DFT results

- clean (100) surface of TiN, inhibitor layer of diethyl sulfide (bound by Et2S → C2H5S* + C2H5*), 1.78 nm² cell: optB88-vdW//r2SCAN+rVV10 (remark: r2SCAN+rVV10 missed its lab check on layers' densities and losses) saturated surface coverage, with filling stopped when sites run out or the energy gain per further molecule is more than 0.5 eV below that of the first 2.2 molecules per nm²
- ZrO2 (polar orthorhombic Pca2₁) doped with B on 6.25% of the cation sublattice and charge-balanced by vacancies on 1.56% of O sites, stress-free, one quasi-random Zr30B2O63 cell, single domain, axis 1 the long one and 3 along the polarization as counted from fluorite: r2SCAN+rVV10 (remark: not checked against measurements) elastic stiffness coefficient c11 (Voigt notation) 343 GPa, elastic stiffness coefficient c22 (Voigt notation) 348 GPa, elastic stiffness coefficient c33 (Voigt notation) 345 GPa, elastic stiffness coefficient c23 (Voigt notation) 126 GPa, elastic stiffness coefficient c13 (Voigt notation) 115 GPa, elastic stiffness coefficient c12 (Voigt notation) 139 GPa
- wurtzite ZnO (10-10) slab model (space group P63mc, 6 cation layers, no substrate), 2×1 cell, with 1 H2O taken up on each face per 34 Å² cell: one-shot HSE06 on r2SCAN+rVV10 orbitals and geometries (remark: not checked against measurements) energy with respect to bulk wurtzite (P63mc) and gas-phase H2O at 0 K 79.0 meV per cation
- bare Mo(110), reaction MoCl5 → MoCl4* + Cl* at a full inhibitor layer of imidazole (bound by imidazole → C3H3N2* + ½ H2; 5.9 per nm²), less one molecule per cell,, 1.54 nm² cell, gas at 10 Pa: transition-state theory on optB88-vdW//r2SCAN+rVV10 (remark: not checked against measurements; each molecule is taken to wait as the bound ion; the adsorbed precursor is ionized, so this holds only at about one per cell; with estimated vibrations) log10 of the forward turnover frequency in s⁻¹ at 400 °C, neglecting the reverse reaction 4.1
- the gas-phase reaction Rh(allyl)(CO)3 → Rh(allyl)(CO)2 + CO: CCSD(T)//PBE0-D3(BJ) (remark: not checked against measurements) BDE at 298 K 40.4 kJ/mol
- the gas-phase dissociation TeCl(OMe) → TeCl + OCH3: B2GP-PLYP-D3(BJ)//ωB97X-D3(BJ) (remark: not checked against measurements) BDE at 0 K 2.23 eV
- freestanding (01-12)-oriented α-Al2O3 (corundum structure, R-3c) film 8 cation layers thick, indexed on a 4.8 × 4.8 × 13.0 Å cell, with 1 H2O taken up on each face per 24 Å² cell: LDA on r2SCAN+rVV10 geometries (remark: the same calculation in r2SCAN+rVV10 missed its lab check) surface energy per unit area (mean of both faces, relative to the crystal and free H2O at 0 K) 0.7 J/m^2, total-energy change on adsorption per H2O added to the pristine slab (negative if stabilizing) -1.961 eV
- single W atom adsorbed on a suspended 2H-MoSe2 monolayer: rev-vdW-DF2 q at E_F = E_VBM + E_g/2 0.00 e